First-principles data

| Compound | Space group | System | Theory | Formation enthalpy [eV per atom] |
|---|---|---|---|---|
| YOsIrB2 | Fdd2 | - | PBE | -0.63 |
| inverse perovskite Sr3SnO | - | spin-unpolarized | r2SCAN | -1.70 |